DFT results

moly disulfide, isolated sheet, under an in-plane biaxial strain of -1.2% / RPBE (remark: without LO-TO splitting) / ω<sub>max</sub>(Γ): 456 cm^-1